First-principles data

r²SCAN run on interstitial H in amorphous In-Ga-Zn oxide (In:Ga:Zn = 3:2:1), 174-atom sample no. 3 (remark: a learned potential made the glass; not checked against measurements; the RPA puts such levels lower in energy) finished: (+1/-1) transition level below the conduction band minimum (most stable site for each charge state, hydride only for charge -1) = -1.27 eV, E_c − E(+1/-1), lowest-energy site for each charge state = -1.02 eV
BEEF-vdW on rev-vdW-DF2 geometries run on bare α-Al2O3(0001), ordered monolayer of the carboxylic acid C5H10O2 (R-COOH → RCOO* + H*, R = butyl, H* on a surface anion), 5.11 molecules per nm², 1 per cell (remark: not checked against measurements) finished: reaction energy per molecule relative to the uncoated surface and gas-phase molecules (negative = favorable) = -2.17 eV
r²SCAN run on zincblende Si0.5Ge0.5, Ge vacancy, chemically ordered alloy, total spin moment of 0 μ_B in the 0 charge state and 1 μ_B in the -1 charge state (remark: the same atoms are lower as another defect; the spin is unsure) finished: configuration-coordinate difference ΔQ between the q = 0 and q = -1 equilibrium geometries = 3.25 amu^½ Å, maximum ionic displacement between the 0 and -1 charge states = 0.19 angstrom
transition-state theory on RPBE//r2SCAN+rVV10 run on otherwise H-covered Ge(001)-2×1, reaction SiH2I2(g) → SiH2I* + I* (dissociative adsorption) at the two atoms of one dimer (bare Ge and bare Ge), 2.56 nm² cell (remark: r2SCAN+rVV10 missed its lab check on barriers) finished: log10 r (r in s⁻¹ per free site), from the gas phase at 1 Torr and 300 °C = -2.0, log10 r (r in s⁻¹ per free site), from the gas phase at 1 Torr and 400 °C = -1.6, log10 r (r in s⁻¹ per free site), from the gas phase at 1 Torr and 500 °C = -1.4
RPBE-D3//r2SCAN+rVV10 run on GeH4 on the Si(100)-(2×1):F surface, one F on every dimer atom, not dissociated, surface concentration 0.85E14 cm-2 (remark: not checked against measurements) finished: adsorption energy, defined as E(adsorbate/surface) − E(surface) − E(free adsorbate) = -0.17 eV
RPBE on rescaled r2SCAN geometries run on NbP (space group I4_1md), freestanding [100]-oriented nanowire, 0.78 nm in diameter,, 10 atoms/cell, cell formula Nb5P5 (remark: not checked against measurements) finished: formation energy per atom relative to the parent bulk crystal at 0 K = 0.891 eV per atom, excess energy per unit nominal surface area at 0 K = 1.72 J/m^2
optB88-vdW//r2SCAN+rVV10 run on a-Si3N4 with 4.3 NH2/nm² and 4.3 NH/nm², reaction HfI4 → HfI3* + I*, 1.16 nm² supercell (remark: r2SCAN+rVV10 missed its lab check on barriers; includes a surface proton's move; its edge-sharing tetrahedra may be unusually reactive; one patch of a glass that a learned potential made; the saddle may be that of another motion; the slab has a lower form) finished: ΔE‡ (from the adsorbed state) = 1.67 eV
HSE run on 4H-CSi, pair made of a B atom occupying a C lattice site and an O atom occupying a C lattice site, lowest-energy configuration for each charge state (remark: not checked against measurements) finished: change in defect formation energy at -1.5% volumetric strain under hydrostatic deformation, charge state 0 = 136 meV, change in defect formation energy at +1.5% volumetric strain under hydrostatic deformation, charge state 0 = -137 meV, change in defect formation energy at +2% biaxial strain in the (001) plane for charge state 0 = -480 meV, formation enthalpy change of the defect in charge state 0 with uniaxial loading along [100] to -1% strain, preferred orientation = 6 meV, formation enthalpy change of the defect in charge state 0 with uniaxial loading along [100] to +1% strain, preferred orientation = -138 meV
B2GP-PLYP-D3(BJ)//ωB97X-D3(BJ) run on the gas-phase dissociative ionization e⁻ + SnHMe → SnH⁺ + CH3 + 2 e⁻ (remark: not checked against measurements) finished: thermochemical reaction threshold ΔE(0 K) = 9.53 eV
RPBE on rescaled rev-vdW-DF2 geometries run on I substituting for one Ta atom at a depth of 2.2 Å in Ta(110) (remark: the same calculation in rev-vdW-DF2 missed its lab check on pure metals) finished: substitutional formation energy E_f (μ_I from gaseous HI minus 1/2 H2, μ_Ta from bulk solid Ta) = 3.04 eV, segregation energy relative to the equivalent site 4.6 Å below the surface (negative if this site is favored) = 0.60 eV
GGA-PBEsol run on AlB2-type VB2 (space group P6/mmm) (remark: not checked against measurements) finished: a-axis ρ₀λ figure of merit in the constant-mean-free-path approximation = 7.57 ×10⁻¹⁶ Ω m², resistivity–mean free path product for transport along c, constant-λ approximation = 6.25 ×10⁻¹⁶ Ω m², orientation-averaged ρ₀λ figure of merit in the constant-mean-free-path approximation = 7.07 ×10⁻¹⁶ Ω m²
LAK on r2SCAN geometries run on amorphous In-Zn oxide (In:Zn = 5:1), O atom (bonded to 3 In and 1 Zn; 3.66 Å from the defect) at interstitial H (charge +1; as a hydroxyl; nearest metals In at 2.5 Å, In at 2.6 Å, In at 2.7 Å, In at 2.9 Å and In at 3.0 Å) (remark: such values missed their lab check; a learned potential made the glass) finished: oxygen-17 quadrupolar coupling C_Q = 3.13 MHz
scalar-relativistic r2SCAN run on neutral Co atom interacting with a neutral Nb atom in vacuum, lowest-energy electronic solution found, classical scattering integral over the repulsive part of the pair potential, Co impact on Nb at rest, energy as E_lab (remark: not checked against measurements) finished: elastic stopping cross section at 163 eV = 277 eV Å², elastic stopping cross section at 490 eV = 542 eV Å², elastic stopping cross section at 1634 eV = 1050 eV Å², elastic stopping cross section at 4903 eV = 1670 eV Å²
PBEsol ΔSCF on r2SCAN+rVV10 geometries run on clean Mo(110), O atom (bonded to H and C, and to Mo of the surface) of intact adsorbed tBuCOOH, coverage 0.89 × 10¹⁴ cm⁻² (remark: not checked against measurements) finished: core-level O 1s binding-energy shift (relative to O bonded to H and C in gaseous tBuCOOH, after adding the adsorbate-free surface's work function) = -1.61 eV
r²SCAN run on amorphous InGaZnO4 (a-InGaZnO4), Zn atom (bonded to 5 O; 3.98 Å from the defect) at interstitial H (charge -1; as a hydroxyl; nearest metals In at 2.5 Å, Ga at 2.6 Å, Ga at 2.7 Å, In at 2.8 Å and Ga at 2.9 Å) (remark: not checked against measurements; a learned potential made the glass; metals trap two of the electrons, and in HSE06 such forms are almost never as stable as charge +1; without the cell's charged background, about 0.2 eV higher per unit of positive charge; with the core hole its sign may differ) finished: initial-state ΔBE(Zn 1s) vs. the Zn mean in the defect-free film = -0.07 eV, initial-state chemical shift of the Zn 1s XPS binding energy from the same atom's defect-free value = 0.08 eV
harmonic transition-state theory on rev-vdW-DF2 run on dissociation of adsorbed Al(CH3)2I into adsorbed Al(CH3)2 and I on Cu(111) (remark: this method missed its lab check on barriers; no saddle was found on the path) finished: log10 k_fwd (s⁻¹) at 200 °C = 12.9, log10 k_fwd (s⁻¹) at 300 °C = 13.1, log10 k_fwd (s⁻¹) at 400 °C = 13.1, log10 of the reverse rate constant in s⁻¹ at 300 °C, per site at unit coverages = 13.0, log10 of the reactive sticking probability at 300 °C = 0.0
r²SCAN run on wurtzite ZnO (space group P63mc), N on O's site next to N on O's site, charge +2, C1 symmetry, local vibrational mode: the only one, mainly a stretch of N-N (remark: its lab check passed, but had no case like this; the structure may be metastable in r2SCAN; the structure changed as it relaxed) finished: harmonic frequency = 2245 cm-1, harmonic LVM frequency (defect nitrogen pair as ¹⁵N¹⁵N instead of ¹⁴N¹⁴N) = 2169 cm-1
LAK run on Hf6CoBi2 (space group P-62m), r2SCAN structure finished: ballistic-limit conductance per cross-sectional area, current crossing the (0001) plane = 0.725 ×10¹⁵ S/m², ballistic-limit conductance per cross-sectional area, current crossing the (10-10) plane = 0.170 ×10¹⁵ S/m², ballistic-limit conductance per cross-sectional area, current crossing the (11-20) plane = 0.169 ×10¹⁵ S/m², ballistic-limit conductance per cross-sectional area, current crossing the (10-11) plane = 0.643 ×10¹⁵ S/m²
r2SCAN+rVV10 run on polar orthorhombic (Pca21) Hf0.5Zr0.5O2 with Cr on 6.25% of the cation sites and compensating vacancies on 1.56% of the O sites, stress-free, one quasi-random Hf15Zr15Cr2O63 cell finished: mean BEC of Cr = 3.42 e, mean BEC of Hf = 5.22 e, mean BEC of Zr = 5.33 e, mean BEC of O = -2.62 e
r2SCAN+rVV10 run on polar Pca2₁ orthorhombic HfO2, (001) film, biaxial strain ε = -1%, uniform switching, tetragonal pathway finished: average anion displacement relative to the cations = 0.588 angstrom, average effective charge carried by an anion during switching = -1.98 e
B3LYP-D4/C-PCM run on wet chemical oxidation of the Ge-Si bond in SiGe (cluster model Ge(SiH3)F2-SiH3) by HO2⁻ in water, 1 M etchant, +3 explicit H2O, multi-step oxidation (remark: this method missed its lab check; ωB97M-V's barriers for Ge and SiGe are far above those from measured etch rates) finished: Gibbs free energy at 25 °C of the upper point relative to the lower point (points taken from the ωB97M-V barrier) = 62.0 kJ mol⁻¹
ωB97X-D3(BJ) run on gaseous (CH2SiCl2)2⁻, doublet, anion of: 1,1,3,3-tetrachloro-1,3-disilacyclobutane finished: maximum Hirshfeld net spin (α − β) at any one chlorine centre = 0.16, lowest spin population on an individual silicon atom from Hirshfeld analysis = 0.03, maximum Hirshfeld net spin (α − β) at any one silicon centre = 0.57, spin population on each CH2 group (Hirshfeld) = 0.03
binary-encounter-Bethe (BEB) theory on Hartree-Fock orbitals with an ωB97M-V threshold run on gaseous CdH, name: cadmium monohydride (remark: not checked against measurements) finished: peak total electron-impact ionisation cross-section = 5.12 Å², electron impact energy at maximum σ_ion = 65 eV
r2SCAN+rVV10 run on charge-compensated Mg-doped tetragonal ZrO2 (P42/nmc) with Mg on 6.25% of cation sites and vacancies on 3.12% of O sites, fully relaxed, single Zr30Mg2O62 SQS (remark: not checked against measurements) finished: minimum pseudocubic lattice parameter = 5.078 angstrom, intermediate pseudocubic lattice constant = 5.082 angstrom, long-axis lattice parameter of the pseudocubic cell = 5.162 angstrom